MnP-type iron monoarsenide was studied in r2SCAN meta-GGA, where its shear modulus equals 87 GPa and its Young's modulus equals 200 GPa.